First-principles data

LaIn2BiTe2S2 [P2/m]
functional: DFT (r2SCAN)
remark: doubtful: the cell and its end members may not have kept one structure
energy of mixing from LaIn2BiTe4 and LaIn2BiS4 in the P2/m structure: 23.88 meV/atom

LaIn2BiTe3S [Pm]
functional: DFT (PBEsol)
remark: doubtful: the cell and its end members may not have kept one structure
energy of mixing from LaIn2BiTe4 and LaIn2BiS4 in the P2/m structure: 25.66 meV/atom